Simulation summary

With HSE06 with spin-orbit coupling where it matters, at 300 K, we obtain for wurtz-stannite Cu2ZnSiS4 a density-of-states mass of the holes in HSE06 of 1.26 mₑ.

Calculations on stannite-type Cu2CdSnTe4 with HSE06 with spin-orbit coupling where it matters, at 300 K yield a density-of-states mass of the holes in HSE06 of 0.41 mₑ.

With HSE06 with spin-orbit coupling where it matters, at 300 K, we obtain for TlHoTe2 [R-3m, no. 166] (remark: without spin-orbit coupling) a density-of-states mass of the holes in HSE06 of 0.20 mₑ.

With HSE06 with spin-orbit coupling where it matters, at 300 K, we obtain for InGa3As4 [P-43m, no. 215] a density-of-states mass of the holes in HSE06 of 0.65 mₑ.